Computed values

[r²SCAN] Ba3RuO6 (space group P2_1/c): shear modulus G = 19 GPa, Young modulus = 54 GPa
[r²SCAN+rVV10] BaYAuTe3 (space group Cmcm): crystal density = 7.06 g cm⁻³, E_compound − E_competing phases = -10 meV atom⁻¹, crystal binding energy relative to isolated atoms = 4.44 eV atom⁻¹